{"formula": "Sc₃S₄", "sg": "P1̄", "case": "Cl_S defect (4-fold site), 1 in 16", "xc": "r²SCAN", "substitution energy E_sub [eV]": 0.27}
{"formula": "hexagonal GaInO₃", "sg": "P6₃/mmc", "case": "Al_Ga defect, 25% Al", "xc": "HSE06", "lattice parameter a [Å]": 3.301, "c [Å]": 11.99, "average bond length at the dopant site (5 nearest neighbors) [Å]": 1.889, "per-atom volume change ΔV/V0 [%]": -1.394}